Computed values

## monoclinic InGa3O6 in #8, ε_biax = -1% in the (010) plane
GFN1-xTB (tight binding) results
energy difference ΔE with respect to the unstrained lattice: 1.714 meV atom⁻¹
⟨σ∥⟩ (tension positive): -2.351 GPa